DFT results

[GGA-PBEsol] CrMo2Fe6Si3 (Immm) (remark: doubtful: the cell and its end members may not have kept one structure): excess enthalpy over a mechanical mixture of Fm-3m CrFe2Si and Fm-3m MoFe2Si = 2.270 meV atom⁻¹